Within MS2, CrOCl (Pmmn) is found to have a formation energy from the elements of -1.92 eV/atom. When it is measured, the formation enthalpy is -566.47 kJ/mol (298 K).